MACE-MPA-0 (machine-learned potential) run on monoclinic CrHgTe₄ in P2/m, No. 10 finished: highest phonon frequency at q = 0 for the cell used in the calculation = 209.1 1/cm
MACE-MPA-0 (machine-learned potential) run on orthorhombic MnSb₄ in Fmmm, No. 69 (remark: doubtful) finished: highest phonon frequency at q = 0 for the cell used in the calculation = 93.38 1/cm
PET-OMat-S (machine-learned potential) run on LaNi2B2C in I4/mmm, on the lattice of UNi2B2C finished: highest phonon frequency at q = 0 for the cell used in the calculation = 1233 1/cm
PET-OMat-S (machine-learned potential) run on tetragonal Ag₂ZnSnS₄ in P4̄2m, No. 111, P4̄2m chemical order, 33% hetero-pairs finished: highest phonon frequency at q = 0 for the cell used in the calculation = 340.1 1/cm, energy difference ΔE with respect to the P4̄2c ordered configuration = 165.6 meV atom⁻¹